First-principles data

tetragonal ordered In0.4Al0.6P [I-4m2] | HSE06 | cell volume per atom 22.5 Å^3/atom
GeO2 [I-4m2] | HSE06 | mass density 3.289 g/cm^3 | average nearest-neighbor distance ⟨dNN⟩ 1.738 angstrom | a-axis lattice constant 9.081 angstrom | lattice constant c 5.124 angstrom | mean Ge–neighbor distance (4 nearest neighbors) 1.740 angstrom; vs measured: GeO2 (phase not stated): density 4.228 g/cm³ (given as specific gravity)
tetragonal Mn3FeRh2 [P4/mmm] | r2SCAN | calculated band gap 0.00 eV
orthorhombic Be2Cd3SSe4 [Imm2] | r2SCAN | static relative permittivity 9.4
VRhCo4 [F-43m] | OFR2 (remark: doubtful: it includes the strain energy of another functional's geometry) | ΔHf -0.05 eV atom⁻¹
hexagonal V3InC2 [P6_3/mmc] | PBEsol | bulk elastic modulus 198 GPa
tetragonal Sr3LaFe4C4 [I4mm] | PBEsol | mass density 5.376 g/cm^3 | average nearest-neighbor distance ⟨dNN⟩ 2.262 angstrom | a-axis lattice constant 4.912 angstrom | lattice constant c 17.24 angstrom | mean distance d_avg of the 13 nearest atoms from the Sr site 3.194 angstrom
CdMg5S4Te2 [P3m1] | PBEsol (remark: without LO-TO splitting) | highest optical phonon frequency at Γ 378 cm⁻¹
tetragonal CuInSiS4 [I-4] | HSE06 | calculated Eg^dir 2.928 eV | direction-averaged hole mass mh (harmonic mean) 0.900 m0
monoclinic PtTeBr2 [P2_1/m] | rev-vdW-DF2 | cell volume per atom 29.2 Å^3/atom
ZnTeO4 [P2/c] | optB88-vdW | calculated band gap 1.07 eV
Hf2N2Se [P-3m1] | WC (remark: doubtful: it includes the strain energy of another functional's geometry) | ΔE (vs. P63/mmc phase) 15.16 meV per atom